Calculations on a neutral boron vacancy in Ti₂Ir₆B (P4/mmm) (36-atom simulation cell, with respect to the elemental phases) with SevenNet-0 (machine-learned potential) yield a formation enthalpy of -0.27 eV.

Calculations on a neutral oxygen vacancy (site 1 of 4) in Cu₂ZnO₄ (R3m) (28-atom simulation cell, with respect to the elemental phases) with DFT (r2SCAN) yield a formation enthalpy of 0.33 eV.